DFT results

TiPdIn (space group P63/mmc)
functional: r²SCAN
Ti 3d electron count per atom (filled states): 2.8
centroid of the occupied Ti 3d PDOS (E_F = 0): -1.62 eV
Pd 4d electron count per atom (filled states): 9.3
centroid of the occupied Pd 4d PDOS (E_F = 0): -3.62 eV
In 5s electron count per atom (filled states): 1.2
centroid of the occupied In 5s PDOS (E_F = 0): -6.34 eV

Ti2BiSb (space group Pbcm)
functional: r²SCAN
Sb 5s electron count per atom (filled states): 1.6
centroid of the occupied Sb 5s PDOS (E_F = 0): -9.92 eV
Sb 5p electron count per atom (filled states): 3.8
centroid of the occupied Sb 5p PDOS (E_F = 0): -3.20 eV

ScAuGe (space group Pnma)
functional: r²SCAN
Sc 3d electron count per atom (filled states): 1.9
centroid of the occupied Sc 3d PDOS (E_F = 0): -2.43 eV
Au 5d electron count per atom (filled states): 9.6
centroid of the occupied Au 5d PDOS (E_F = 0): -5.66 eV
Ge 4s electron count per atom (filled states): 1.5
centroid of the occupied Ge 4s PDOS (E_F = 0): -9.46 eV

Y3Co2Au (space group P4/mmm)
functional: r²SCAN
Y 4d electron count per atom (filled states): 2.3
centroid of the occupied Y 4d PDOS (E_F = 0): -1.88 eV
Co 3d electron count per atom (filled states): 7.8
centroid of the occupied Co 3d PDOS (E_F = 0): -1.80 eV
Au 5d electron count per atom (filled states): 9.6
centroid of the occupied Au 5d PDOS (E_F = 0): -5.06 eV

Pd8AlSb2 (space group C2/m)
functional: r²SCAN
Sb 5p electron count per atom (filled states): 3.2
centroid of the occupied Sb 5p PDOS (E_F = 0): -4.47 eV

LaCu2Sb2 (space group Cmcm)
functional: r²SCAN
La 5d electron count per atom (filled states): 2.3
centroid of the occupied La 5d PDOS (E_F = 0): -2.66 eV
La 4f electron count per atom (filled states): 0.2
centroid of the occupied La 4f PDOS (E_F = 0): -1.73 eV
Cu 3d electron count per atom (filled states): 9.8
centroid of the occupied Cu 3d PDOS (E_F = 0): -3.02 eV

ScMg2Sn (space group P4/mmm)
functional: r²SCAN
Sc 3d electron count per atom (filled states): 2.2
centroid of the occupied Sc 3d PDOS (E_F = 0): -1.60 eV
Sn 5s electron count per atom (filled states): 1.6
centroid of the occupied Sn 5s PDOS (E_F = 0): -7.89 eV
Sn 5p electron count per atom (filled states): 3.9
centroid of the occupied Sn 5p PDOS (E_F = 0): -2.84 eV

PbMgCdBr6 (space group P-31c)
functional: r²SCAN+rVV10
Pb 6s electron count per atom (filled states): 2.0
Pb 6s-band center vs. VBM (occupied states): -6.39 eV
Pb 6p electron count per atom (filled states): 1.3
Cd 4d electron count per atom (filled states): 10
Cd 4d-band center vs. VBM (occupied states): -7.28 eV
Br 4p electron count per atom (filled states): 5.6

RbMnAs2O7 (space group P-1)
functional: r²SCAN+U
Rb 4p electron count per atom (filled states): 6.0
Rb 4p-band center vs. VBM (occupied states): -8.95 eV
Mn 3d electron count per atom (filled states): 4.8
Mn 3d-band center vs. VBM (occupied states): -3.38 eV
As 4s electron count per atom (filled states): 0.5
As 4s-band center vs. VBM (occupied states): -9.32 eV

Gd3GaO6 (space group Cmc21)
functional: r²SCAN
Ga 4p electron count per atom (filled states): 0.8
Ga 4p-band center vs. VBM (occupied states): -3.04 eV
O 2p electron count per atom (filled states): 4.9
O 2p-band center vs. VBM (occupied states): -1.79 eV

C12H22O4Pb (space group P-1)
functional: r²SCAN+rVV10
C 2p electron count per atom (filled states): 2.9
C 2p-band center vs. VBM (occupied states): -4.29 eV
O 2p electron count per atom (filled states): 4.7
O 2p-band center vs. VBM (occupied states): -3.03 eV

Pd4Zn (space group R-3m)
functional: r²SCAN
Pd 4d electron count per atom (filled states): 9.4
centroid of the occupied Pd 4d PDOS (E_F = 0): -2.55 eV
Zn 3d electron count per atom (filled states): 10
centroid of the occupied Zn 3d PDOS (E_F = 0): -7.37 eV